{"compound": "Cu₈Ga", "space_group": "No. 139", "method": "r²SCAN", "ε1 at 633 nm": -13, "imaginary part of the dielectric constant at a wavelength of 633 nm": 5.0}
{"compound": "La₃Sc₂Se₇", "space_group": "No. 12", "method": "r2SCAN+rVV10", "ε1 at 633 nm": 7.8, "imaginary part of the dielectric constant at a wavelength of 633 nm": 0.53}
{"compound": "WMoC₂", "space_group": "No. 25", "method": "r²SCAN", "ε1 at 633 nm": 20, "imaginary part of the dielectric constant at a wavelength of 633 nm": 13}
{"compound": "Ca₂ZnAl₂", "space_group": "No. 12", "method": "r²SCAN", "ε1 at 633 nm": -6.8, "imaginary part of the dielectric constant at a wavelength of 633 nm": 18}
{"compound": "Zn2SnSb2", "space_group": "I4cm", "method": "r2SCAN+rVV10", "ε1 at 633 nm": 2.4, "imaginary part of the dielectric constant at a wavelength of 633 nm": 36}
{"compound": "MgPt₆Sn", "space_group": "No. 123", "method": "r²SCAN", "ε1 at 633 nm": 3.8, "imaginary part of the dielectric constant at a wavelength of 633 nm": 34}
{"compound": "LaYZn₂Ge₂", "space_group": "No. 194", "method": "r²SCAN", "ε1 at 633 nm": 5.5, "imaginary part of the dielectric constant at a wavelength of 633 nm": 25}
{"compound": "BaPt₂ZnGa", "space_group": "No. 119", "method": "r²SCAN", "ε1 at 633 nm": -5.5, "imaginary part of the dielectric constant at a wavelength of 633 nm": 14}
{"compound": "AuZnBi", "space_group": "No. 166", "method": "r2SCAN+rVV10", "ε1 at 633 nm": -14, "imaginary part of the dielectric constant at a wavelength of 633 nm": 18}
{"compound": "Y2Ni6Ga", "space_group": "C2/m", "method": "r²SCAN", "ε1 at 633 nm": -4.1, "imaginary part of the dielectric constant at a wavelength of 633 nm": 18}
{"compound": "Sr₂Nb₅O₉", "space_group": "No. 123", "method": "r²SCAN", "ε1 at 633 nm": 3.3, "imaginary part of the dielectric constant at a wavelength of 633 nm": 7.5}
{"compound": "La5Pd5Cu2", "space_group": "C2/m", "method": "r²SCAN", "ε1 at 633 nm": -2.5, "imaginary part of the dielectric constant at a wavelength of 633 nm": 14}
{"compound": "PdCuGa5", "space_group": "C2/c", "method": "r²SCAN", "ε1 at 633 nm": -18, "imaginary part of the dielectric constant at a wavelength of 633 nm": 34}
{"compound": "LaYAl₃", "space_group": "No. 63", "method": "r²SCAN", "ε1 at 633 nm": 1.9, "imaginary part of the dielectric constant at a wavelength of 633 nm": 14}
{"compound": "YMgCo₄", "space_group": "No. 216", "method": "r²SCAN", "ε1 at 633 nm": -11, "imaginary part of the dielectric constant at a wavelength of 633 nm": 19}
{"compound": "Sr₂Zn₃", "space_group": "No. 63", "method": "r²SCAN", "ε1 at 633 nm": -12, "imaginary part of the dielectric constant at a wavelength of 633 nm": 8.9}
{"compound": "SrCaPd₂Zn", "space_group": "No. 44", "method": "r²SCAN", "ε1 at 633 nm": -3.5, "imaginary part of the dielectric constant at a wavelength of 633 nm": 8.6}
{"compound": "MgPd₂CuH", "space_group": "No. 123", "method": "r²SCAN", "ε1 at 633 nm": -5.1, "imaginary part of the dielectric constant at a wavelength of 633 nm": 22}
{"compound": "YbPtIn", "space_group": "P-62m", "method": "r²SCAN", "ε1 at 633 nm": -7.5, "imaginary part of the dielectric constant at a wavelength of 633 nm": 15}
{"compound": "LaMg2Pd2Ga2", "space_group": "R-3m", "method": "r²SCAN", "ε1 at 633 nm": -5.1, "imaginary part of the dielectric constant at a wavelength of 633 nm": 8.0}
{"compound": "Sc₄IrAg₃", "space_group": "No. 166", "method": "r²SCAN", "ε1 at 633 nm": -3.0, "imaginary part of the dielectric constant at a wavelength of 633 nm": 9.5}
{"compound": "ScRhGa2", "space_group": "Cmcm", "method": "r²SCAN", "ε1 at 633 nm": -3.6, "imaginary part of the dielectric constant at a wavelength of 633 nm": 14}
{"compound": "SrMnFeC₂", "space_group": "No. 119", "method": "r²SCAN", "ε1 at 633 nm": 3.3, "imaginary part of the dielectric constant at a wavelength of 633 nm": 14}
{"compound": "Ba2Ag3In6", "space_group": "P-62m", "method": "r²SCAN", "ε1 at 633 nm": -5.7, "imaginary part of the dielectric constant at a wavelength of 633 nm": 17}